DFT results

Formula & Space group & Case & Theory & Remark & Result \\
\hline
Zr3Ti5N8 & F222 & - & HISS & - & DOS within ~0.4 eV of E$_F$ 0.324 states/eV per atom \\
Y$_8$GeAs$_4$S$_3$ & R$\bar{3}$m, rhombohedral & neutral Y vacancy (V$_{\mathrm{Y}}$) (next to 3 As, 1 Ge and 2 S), 32-atom simulation cell & PBEsol & - & DOS within ~0.4 eV of E$_F$ 0.250 states/eV per atom \\
Co$_2$NiAl$_3$ & P4/mmm, tetragonal & neutral Al vacancy (V$_{\mathrm{Al}}$) (next to 4 Co and 4 Ni), 24-atom simulation cell & LDA & - & DOS within ~0.4 eV of E$_F$ 0.515 states/eV per atom \\
Sc$_3$CAs & Cmcm, orthorhombic & - & HSEsol & - & DOS within ~0.4 eV of E$_F$ 0.478 states/eV per atom \\
TaMoS$_3$Se & R3m, rhombohedral & - & optB88-vdW & - & DOS within ~0.4 eV of E$_F$ 0.385 states/eV per atom \\
CaZnGe & P6$_3$/mmc, hexagonal & Cu substituting for Zn (Cu$_{\mathrm{Zn}}$), on 1 of 8 sublattice sites & PBEsol & - & DOS within ~0.4 eV of E$_F$ 0.248 states/eV per atom \\
RbAgBr$_3$ & I4/m, tetragonal & neutral Ag vacancy (V$_{\mathrm{Ag}}$) (site 1 of 2), 30-atom simulation cell & r2SCAN & - & DOS within ~0.4 eV of E$_F$ 0.352 states/eV per atom \\
L12 TiPt3 & Pm-3m & Li substituting for Ti, 1 in 8 & r2SCAN & doubtful & DOS within ~0.4 eV of E$_F$ 0.403 states/eV per atom \\
Sr$_2$Pd$_4$Ge$_3$Si & P$\bar{4}$m2, tetragonal & Au substituting for Pd (Au$_{\mathrm{Pd}}$) (site 3 of 3), on 1 of 16 sublattice sites & r2SCAN & - & DOS within ~0.4 eV of E$_F$ 0.460 states/eV per atom \\
Au$_2$Ag & I4/mmm, tetragonal & Li substituting for Ag (Li$_{\mathrm{Ag}}$), on 1 of 9 sublattice sites & HSE06 & - & DOS within ~0.4 eV of E$_F$ 0.238 states/eV per atom \\
ZrSnPt$_3$Se$_{10}$ & P3m1, trigonal & neutral Pt vacancy (V$_{\mathrm{Pt}}$) (site 2 of 3), 45-atom simulation cell & rMS-RPBEl & - & DOS within ~0.4 eV of E$_F$ 0.298 states/eV per atom \\
NaIrPb$_2$O$_6$ & R3, rhombohedral & vanadium substituting for Pb (site 1 of 2), on 1 of 6 sublattice sites & r2SCAN-L & - & DOS within ~0.4 eV of E$_F$ 0.442 states/eV per atom \\
L10 CoPt & P4/mmm, tetragonal & Ir substituting for Pt (Ir$_{\mathrm{Pt}}$), Ir doping level: 25% & WC & - & DOS within ~0.4 eV of E$_F$ 1.301 states/eV per atom; spin polarization P close to the Fermi level -30.12 %; M$_{tot}$ per cell 8.625 μ_B; largest single-site spin moment (m$_{max}$) 1.751 μ_B \\
Ni$_5$Si$_3$ & P6$_3$/mcm, hexagonal & Fe substituting for Ni (Fe$_{\mathrm{Ni}}$) (8-fold site), on 1 of 20 sublattice sites & r2SCAN & - & DOS within ~0.4 eV of E$_F$ 0.370 states/eV per atom \\
Sr2PdAu5Ga2 & P4mm & - & v2-sregTM & - & DOS within ~0.4 eV of E$_F$ 0.375 states/eV per atom \\
NbRh$_5$Si & P4/mmm, tetragonal & Au substituting for Rh (Au$_{\mathrm{Rh}}$) (11-fold site), on 1 of 20 sublattice sites & BEEF-vdW & - & DOS within ~0.4 eV of E$_F$ 0.714 states/eV per atom \\
TaAu$_5$ & P4/mmm, tetragonal & neutral Ta vacancy (V$_{\mathrm{Ta}}$), 24-atom simulation cell & r2SCAN & - & DOS within ~0.4 eV of E$_F$ 0.417 states/eV per atom \\
Ca$_3$Ga$_2$Ge$_2$ & Immm, orthorhombic & neutral Ga interstitial (Ga$_{\mathrm{i}}$), 35-atom simulation cell & PBEsol & - & DOS within ~0.4 eV of E$_F$ 0.322 states/eV per atom \\
RhPt5In2 & Pbam & Au substituting for Rh, 1 in 4 & PBEsol & - & DOS within ~0.4 eV of E$_F$ 0.733 states/eV per atom \\
HfMn$_6$Ge$_6$ & P6/mmm, hexagonal & - & PBEsol & - & DOS within ~0.4 eV of E$_F$ 0.587 states/eV per atom; spin polarization P close to the Fermi level 6.72 %; largest single-site spin moment (m$_{max}$) 1.962 μ_B \\
Ta$_2$Ru$_3$Co$_3$ & P$\bar{4}$m2, tetragonal & Nb substituting for Ta (Nb$_{\mathrm{Ta}}$) (next to 8 Co and 4 Ru), on 1 of 8 sublattice sites & HSE06 & - & DOS within ~0.4 eV of E$_F$ 0.621 states/eV per atom \\
AuInSn & P4$_2$/mmc, tetragonal & - & SCAN & - & DOS within ~0.4 eV of E$_F$ 0.302 states/eV per atom \\
ZrAuIn & P6$_3$mc, hexagonal & - & HSE12s & - & DOS within ~0.4 eV of E$_F$ 0.250 states/eV per atom \\
Ba2Pd3AgIn4 & C222 & Tl substituting for In (site 2 of 3), 1 in 12 & PBEsol & - & DOS within ~0.4 eV of E$_F$ 0.577 states/eV per atom \\